- KV2S3 (Cmcm): r2SCAN nearest neighbours (V–S) 2.24 Å, nearest neighbours (K–S) 3.20 Å
- Sr5Ag2Ga (I4/mcm): r2SCAN nearest neighbours (Ag–Ag) 2.81 Å, nearest neighbours (Sr–Ag) 3.39 Å, nearest neighbours (Sr–Ga) 3.54 Å
- Cs3KAu6S5 (P31m): r2SCAN+rVV10 nearest neighbours (Au–S) 2.31 Å, nearest neighbours (K–S) 3.27 Å, nearest neighbours (Cs–S) 3.48 Å
- Rb4LaU3Te8 (R-3m): r2SCAN+rVV10 nearest neighbours (U–Te) 3.19 Å, nearest neighbours (La–Te) 3.23 Å, nearest neighbours (Rb–Te) 3.61 Å
- Sr2PtAu (P21/m): r2SCAN nearest neighbours (Pt–Au) 2.87 Å, nearest neighbours (Sr–Pt) 3.17 Å
- Ti3VNi12 (P4/mmm): r2SCAN nearest neighbours (Ni–Ni) 2.51 Å, nearest neighbours (Ti–Ni) 2.51 Å, nearest neighbours (V–Ni) 2.51 Å
- BaAcGa3O7 (Cmm2): r2SCAN nearest neighbours (Ga–O) 1.80 Å, nearest neighbours (Ac–O) 2.45 Å, nearest neighbours (Ba–O) 2.69 Å
- FeMoCl6 (P-31c): r2SCAN+U+rVV10 nearest neighbours (Fe–Cl) 2.40 Å, nearest neighbours (Mo–Cl) 2.46 Å
- Pd2Ag (C2/m): r2SCAN nearest neighbours (Ag–Ag) 2.77 Å, nearest neighbours (Pd–Pd) 2.77 Å
- GdCoH3 (Cmcm): r2SCAN nearest neighbours (Co–H) 1.60 Å, nearest neighbours (Gd–H) 2.28 Å
- Cs4NpO5 (I4/m): r2SCAN+rVV10 nearest neighbours (Np–O) 2.02 Å, nearest neighbours (Cs–O) 2.97 Å
- CaAmV2O8 (I-4m2): r2SCAN nearest neighbours (V–O) 1.71 Å, nearest neighbours (Am–O) 2.30 Å, nearest neighbours (Ca–O) 2.35 Å
- Y2FeB (R3m): r2SCAN+rVV10 nearest neighbours (Fe–B) 2.11 Å, nearest neighbours (Y–B) 2.79 Å, nearest neighbours (Y–Fe) 2.79 Å
- CaCo2B6 (Immm): r2SCAN nearest neighbours (B–B) 1.71 Å, nearest neighbours (Co–B) 2.03 Å, nearest neighbours (Ca–B) 2.72 Å
- Na5NdW4O16 (I41/a): r2SCAN nearest neighbours (W–O) 1.76 Å, nearest neighbours (Na–O) 2.28 Å, nearest neighbours (Nd–O) 2.44 Å
- FrAsBrF3 (C2/m): r2SCAN nearest neighbours (As–F) 1.76 Å, nearest neighbours (As–Br) 3.12 Å, nearest neighbours (Fr–F) 3.18 Å
- BaAu2Zn (R-3m): r2SCAN nearest neighbours (Au–Zn) 2.71 Å, nearest neighbours (Ba–Au) 3.40 Å
- C16H18O3 (P21): r2SCAN+rVV10 nearest neighbours (H–O) 0.98 Å, nearest neighbours (C–H) 1.08 Å, nearest neighbours (C–C) 1.34 Å, nearest neighbours (C–O) 1.35 Å
- KSrTiF6 (Imma): r2SCAN+U nearest neighbours (Ti–F) 1.94 Å, nearest neighbours (Sr–F) 2.37 Å, nearest neighbours (K–F) 2.77 Å
- CaAl2O(BO3)2 (R32): r2SCAN nearest neighbours (B–O) 1.37 Å, nearest neighbours (Al–O) 1.68 Å, nearest neighbours (Ca–O) 2.39 Å
- MgZrZnAl (Pmmm): r2SCAN nearest neighbours (Mg–Zn) 2.89 Å, nearest neighbours (Zr–Al) 2.89 Å
- La2Co2P2N (C2/m): r2SCAN nearest neighbours (Co–N) 1.90 Å, nearest neighbours (Co–P) 2.23 Å, nearest neighbours (La–N) 2.58 Å
- Na2PbHf2Te6 (C2/m): r2SCAN+rVV10 nearest neighbours (Hf–Te) 2.90 Å, nearest neighbours (Na–Te) 3.16 Å, nearest neighbours (Pb–Te) 3.18 Å
- Y4MnZn (P-1): r2SCAN nearest neighbours (Mn–Mn) 2.61 Å, nearest neighbours (Y–Zn) 2.90 Å